Simulation summary

compound & space group & case & method & remark & result \\
\hline
strontium dithionate (SrS$_2$O$_6$) & - & Cl replacing S (Cl$_{S}$) in a sheet, doped with 25% chlorine & r²SCAN & doubtful & electron affinity χ 5.2 eV \\
CdZn$_2$S$_3$ (110) surface & No. 36 & 11.7 Å thick film & r²SCAN & - & mean nearest-neighbour (NN) spacing 2.330 angstrom; film thickness (nucleus to nucleus) 10.06 angstrom; min. internuclear distance 2.242 angstrom \\
ZnAgSc$_4$ (101) surface & No. 123 & 9.4 Å thick film & GGA-PBEsol & - & γ$_{surf}$ 1.5 J/m2 \\
ordered Mg$_{0.25}$Hg$_{0.25}$Zn$_{0.5}$S & No. 160 & - & HSEsol & - & calculated E$_g$^dir 1.889 eV; hole effective mass m$_h$* harmonically averaged over directions 0.523 m0 \\